Computed values

An ordered monolayer of the phosphonic acid C10H6F17O3P (R-PO(OH)2 → RPO3H* + ½ H2, R = 1H,1H,2H,2H-perfluorodecyl) on bare Ni(111) (2.4 molecules per nm², 1 per cell) was studied in optB88-vdW on rev-vdW-DF2 geometries (remark: not checked against measurements; noisy by about 0.05 eV), where its bare-substrate work function equals 5.38 eV.
Within optB88-vdW on rev-vdW-DF2 geometries, an ordered monolayer of the phosphonic acid C18H39O3P (R-PO(OH)2 → RPO3H* + ½ H2, R = octadecyl) on clean aluminum (111) surface (coverage 3.63 molecules nm⁻², 1 per surface cell) (remark: not checked against measurements; noisy by about 0.05 eV) is found to have a bare-substrate work function of 4.23 eV.
Within optB88-vdW on rev-vdW-DF2 geometries, an ordered monolayer of the sulfonic acid C10H5F17O3S (R-SO3H → RSO3* + ½ H2, R = 1H,1H,2H,2H-perfluorodecyl) on clean copper (100) surface (coverage 2.63 molecules nm⁻², 1 per surface cell) (remark: not checked against measurements; noisy by about 0.05 eV) is found to have a bare-substrate work function of 4.83 eV.